the gas-phase reaction Li(NEt2) → LiH + EtN=CHMe by r2SCAN-D4//PBE0-D3(BJ) (remark: not checked against measurements; the saddle lies below the separated products) -> Δ‡H at 298 K (one step) 80.5 kJ mol⁻¹
amorphous InGaZnO4 with 6.9 OH per nm², MoO2Cl2 adsorbed on a full inhibitor layer of aniline (bound by aniline + OH* → C6H6N* + H2O; 4.3 per nm²), less one molecule per cell,, 1.16 nm² cell by transition-state theory on HSE06-D3(BJ)//r2SCAN+rVV10 (remark: not checked against measurements; one patch of a glass that a learned potential made; the slab has a lower form; with estimated vibrations) -> molecular desorption activation energy from the local Arrhenius slope at 400 °C 1.08 eV, log10 of the first-order rate constant for molecular desorption in s⁻¹ at 250 °C 6.5, log10 of the first-order rate constant for molecular desorption in s⁻¹ at 400 °C 8.9, log10 of the first-order rate constant for molecular desorption in s⁻¹ at 550 °C 10.3
amorphous multicomponent oxide with In, Ga and Zn cations in a mole ratio of 5:1:6, H atom (neighbours Zn at 1.78 Å (which has 4 O), Zn at 1.91 Å (4 O), In at 2.09 Å (5 O), Zn at 2.15 Å (5 O); nearest O at 2.14 and 2.27 Å) with the most spin in its sphere at interstitial H (charge 0; as H on metal; nearest metals Zn at 1.8 Å, Zn at 1.9 Å, In at 2.1 Å, Zn at 2.1 Å and In at 3.2 Å) by r²SCAN (remark: a learned potential made the glass; the structure isn't a minimum in HSE06; this form is never the stable one in HSE06) -> site-projected s spin magnetisation (PAW sphere) 0.173 electrons
aqueous-phase scission of the germanium–oxygen bond in GeH2(SiH3)-OH (a molecular model for SiGe) by HF, associative attack at 1 molar etchant, with 3 more water molecules included explicitly by LC-ωPBE-D3(BJ)/SMD//B3LYP-D4 (remark: this method missed its lab check; the change with temperature is unreliable) -> log10 of the reaction rate per bond in 1/s from the Eyring equation at 80 °C with 1 M etchant 2.2